Computed values

| crystal | method | remark | result |
|---|---|---|---|
| rhombohedral NaInSe2 (10-14) with a cubic diiridium phosphide (110) overlayer | r2SCAN+rVV10 | this method failed a lab check: work of separation | work of separation 1.29 J/m² |
| tetragonal PZT 50/50 (100) [perovskite (110)] with a hexagonal manganese antimonide (10-10) overlayer | r2SCAN+rVV10 | this method failed a lab check: work of separation | work of separation 0.71 J/m² |
| tetragonal zinc germanium arsenide (100) with a titanium dioxide (112) (I4_1/amd) overlayer | r2SCAN+rVV10 | - | work of separation 0.61 J/m²; shortest distance across 1.81 Å; interface dipole 0.88 eV |
| trigonal Ge2As2Te5 (0001) with a cubic SrTl (111) overlayer | r2SCAN+rVV10 | this method failed a lab check: work of separation | work of separation 1.48 J/m² |
| trigonal barium magnesium niobate (11-20) with a hexagonal chromium antimonide (10-10) overlayer | r2SCAN+rVV10 | this method failed a lab check: work of separation | work of separation 1.03 J/m² |
| hexagonal aluminum nitride (10-10) with a hexagonal silicon nitride (11-20) overlayer | r2SCAN+rVV10 | - | work of separation 1.78 J/m²; shortest distance across 1.60 Å; interface dipole 2.76 eV |
| cubic bismuth ruthenate (100) with a cubic LaRh2 (100) overlayer | r2SCAN+rVV10 | - | work of separation 3.87 J/m²; shortest distance across 2.28 Å; contact potential -2.38 eV |
| I4/mmm MoSi2(001) on P63mc CuI(11-20) | r2SCAN+rVV10 | this method failed a lab check: work of separation | work of separation 0.94 J/m² |
| Fm-3m NiSi2(111) on P63mc BeO(11-20) | r2SCAN+rVV10 | this method failed a lab check: work of separation | work of separation 0.44 J/m² |
| C2/m NbTe2(20-1) on Cmc21 Ge2ON2(110) | r2SCAN+rVV10 | this method failed a lab check: work of separation | work of separation 0.49 J/m² |
| cubic palladium (100) with an orthorhombic scandium monogermanide (010) overlayer | r2SCAN+rVV10 | - | work of separation 3.99 J/m²; shortest distance across 2.69 Å; contact potential -2.18 eV |
| monoclinic tantalum pentoxide (111) with a triclinic calcium pyrovanadate (101) overlayer | r2SCAN+rVV10 | - | work of separation 1.12 J/m²; shortest distance across 2.10 Å; interface dipole -1.09 eV |
| rhombohedral La2GeI2 (0001) with a tetragonal tin monoxide (001) overlayer | r2SCAN+rVV10 | - | work of separation 0.21 J/m²; shortest distance across 4.05 Å; interface dipole -0.30 eV |
| cubic triiron aluminide (100) with a cubic Ti3InN (100) overlayer | r2SCAN+rVV10 | - | work of separation 5.14 J/m²; shortest distance across 1.96 Å; contact potential -0.45 eV |
| tetragonal Ba4Sb2O (001) with a tetragonal Hf2Ge (101) overlayer | r2SCAN+rVV10 | this method failed a lab check: work of separation | work of separation 1.15 J/m² |
| cubic potassium iodide (110) with a tetragonal zinc tin arsenide (110) overlayer | r2SCAN+rVV10 | - | work of separation 0.28 J/m²; shortest distance across 2.96 Å; interface dipole 1.33 eV |
| R3m ZrCl2(0001) on Fm-3m YN(100) | r2SCAN+rVV10 | - | work of separation 0.35 J/m²; shortest distance across 3.17 Å; interface dipole -0.05 eV |
| Ti-terminated titanium diboride (0001) (aluminium diboride structure)–osmium (0001) interface | r2SCAN+rVV10 | - | work of separation 6.14 J/m²; work of adhesion (at most twice the metal's surface energy) 6.14 J/m²; contact angle 47 degrees; spacing 2.31 Å |
| monoclinic lutetium tantalate (010) with a hexagonal chromium aluminum carbide (0001) overlayer | r2SCAN+rVV10 | this method failed a lab check: work of separation | work of separation 1.71 J/m² |
| WC-terminated ditungsten carbide (110) (ζ-Fe2N structure)–palladium (001) interface | r2SCAN+rVV10 | - | work of separation 4.18 J/m²; work of adhesion (at most twice the metal's surface energy) 4.18 J/m²; contact angle 6 degrees; spacing 1.57 Å |
| hexagonal molybdenum ditelluride (0001) with a cubic copper (100) overlayer | r2SCAN+rVV10 | this method failed a lab check: work of separation | work of separation 1.06 J/m² |
| Fm-3m PaN(100) on P21/c ZnAs2(100) | r2SCAN+rVV10 | this method failed a lab check: work of separation | work of separation 1.21 J/m² |
| Rh(001) on Sn-ended SrSnO3(010) (orthorhombic perovskite structure) | r2SCAN+rVV10 | this method failed a lab check: a work of adhesion's change between two substrates | work of separation 2.31 J/m²; work of adhesion (at most twice the metal's surface energy) 2.31 J/m²; contact angle 104 degrees |
| rhombohedral RbHoSe2 (0001) with an orthorhombic potassium triselenide (110) overlayer | r2SCAN+rVV10 | - | work of separation 0.54 J/m²; shortest distance across 3.12 Å; interface dipole 2.04 eV |